Calculated properties

1. clean hexagonal La$_{2}$O$_{3}$(0001) slab, ordered monolayer of the carboxylic acid C11H5F17O2 (R-COOH → RCOO* + H*, R = 1H,1H,2H,2H-perfluorodecyl, H* on a surface anion), 2.99 molecules per nm², 2 per cell: BEEF-vdW on rev-vdW-DF2 geometries (remark: not checked against measurements; includes a rearrangement of the surface) SAM formation energy per molecule vs the unfunctionalized surface and gas-phase precursor (negative if exothermic) -2.43 eV
2. amorphous In-Zn mixed oxide with a molar In-to-Zn ratio of 1:3, O atom (bonded to 3 In and 1 Zn; 3.61 Å from the defect) at an O vacancy holding two H (charge 0; as two H on metals; the missing O was bonded to 1 In and 3 Zn; nearest metals In at 2.0 Å, Zn at 2.1 Å, Zn at 2.1 Å, Zn at 2.3 Å and In at 3.3 Å): DFT (r2SCAN) (remark: such values missed their lab check; a learned potential made the glass) ¹⁷O NMR quadrupolar coupling parameter C_Q -2.00 MHz, quadrupole asymmetry parameter η 0.71
3. non-crystalline In–Ga–Zn oxide with [In]:[Ga]:[Zn] = 3:1:1, O atom (bonded to 1 In, 1 Ga and 1 Zn; 2.41 Å from the defect) at an O vacancy with one H 2.2 Å away (charge -1; as H on metal; the missing O was bonded to 4 In; the metals nearest to the vacant site are In at 1.8 Å, In at 2.0 Å, In at 2.4 Å, In at 2.6 Å and In at 3.7 Å): LAK on r²SCAN geometries (remark: such values missed their lab check; a learned potential made the glass; it may ionize in a larger cell; metals trap two of the electrons, and in HSE06 such forms are almost never as stable as charge +1; the sign means little, as η is near 1) ¹⁷O NMR quadrupolar coupling parameter C_Q -4.55 MHz
4. amorphous In-Zn mixed oxide with a molar In-to-Zn ratio of 2:1, O atom (neighbours In at 2.16 Å (which has 4 O), In at 2.18 Å (5 O), In at 2.21 Å (6 O), In at 2.21 Å (6 O); 2.53 Å from the defect) at an O vacancy holding one H (charge -1; as H on metal; the missing O was bonded to 3 In; nearest metals In at 1.7 Å, In at 2.3 Å, In at 2.5 Å, In at 3.0 Å and In at 3.0 Å): DFT (r2SCAN) (remark: not checked against measurements; a learned potential made the glass; the structure isn't a minimum in HSE06; it may ionize in a larger cell; metals trap two of the electrons, and in HSE06 such forms are almost never as stable as charge +1; without the cell's charged background, about 0.2 eV higher per unit of positive charge; with the core hole its sign may differ) initial-state O 1s core-level shift (CLS) from the mean O binding energy in the defect-free film 0.14 eV, initial-state O 1s core-level shift (CLS) from the same atom's binding energy in the pristine structure -0.38 eV
5. wet-chemical oxidation of the Ge-Si bond in SiGe (GeH(SiH$_{3}$)$_{2}$-SiH$_{3}$ cluster) by F⁻-containing aqueous H$_{2}$O$_{2}$, 3 further explicit waters, etchant at 1 mol/L, its parts already together, multistep oxidation: ωB97M-V/SMD//B3LYP-D4 (remark: this method missed its lab check) relative Gibbs energy of the pre-reactive complex (25 °C, separated reactants as zero) 26.3 kJ/mol, Gibbs energy of activation Δ‡G for TS1 measured from the isolated reactants (formation of the Si-F bond, 25 °C) 47.2 kJ/mol, Gibbs free energy of the intermediate (bond intact) relative to the separated reactants at 25 °C 35.4 kJ/mol, Gibbs energy of the second transition state relative to the separated reactants (Ge-O forms, Si-O forms, Ge-Si breaks, O-O breaks and H transfer, 25 °C) 91.9 kJ/mol, G(product complex) − G(separated reactants) at 25 °C -396.7 kJ/mol
6. baddeleyite-type hafnium oxide, interstitial copper atom complexed with aluminum replacing hafnium ($\mathrm{Cu_{i}}$–$\mathrm{Al_{Hf}}$), charge +1, spin 1/2, about C1 symmetry, nucleus: O with 1 Cu at 1.90 Å, 1 Al at 2.13 Å and 2 Hf at 2.18 to 2.25 Å, 1.9 Å from the atom with the most spin: hybrid DFT (HSE06) ¹⁷O A-tensor eigenvalue of smallest magnitude -15.0 MHz, intermediate-magnitude principal value of the ¹⁷O hyperfine tensor -15.1 MHz, ¹⁷O principal hyperfine coupling constant (largest in magnitude) -66.3 MHz, core spin-polarisation contribution to A$_{iso}$(¹⁷O) 13.7 MHz
7. AlOs (Pm$\bar{3}$m), vacancy-mediated tungsten diffusion, starting from W on Os's site and a vacancy of Os, whose lowest pair has W moved to Al's site: DFT (r2SCAN) Bader charge of W in the lowest-energy configuration 0.72 e, local magnetic moment on W in the most stable configuration 0 μ_B, defect relaxation volume in the ground state 3.2 Å^3, minimum W-Os distance in the ground state 2.54 Å, minimum W-Al distance in the ground state 2.72 Å
8. c-boron nitride, interstitial hydrogen atom complexed with magnesium replacing boron ($\mathrm{H_{i}}$–$\mathrm{Mg_{B}}$), charge +1, spin 1/2, about Cs symmetry, nucleus: B with 4 N at 1.52 to 1.57 Å, 1.52 Å from the atom with the most spin: PBEsol on HSE06 geometries (remark: probably depends on the cell's size) isotropic hyperfine parameter a for ¹¹B -6.65 MHz, dipolar hyperfine coupling T of ¹¹B (A∥ = a$_{iso}$ + 2T) -0.77 MHz, C$_{Q}$(¹¹B) 0.24 MHz, spin density integrated over the atom's Voronoi cell 0.001 electrons